First-principles data

Crystal & Symmetry & Method & Calculated largest spacing between adjacent energy levels near the Fermi level [eV] & Calculated ε(lowest unoccupied) − ε(highest occupied) [eV] \\
\hline
Fr2KAlCl6 & No. 225 & DFT-HSE06 & 5.985 & 5.985 \\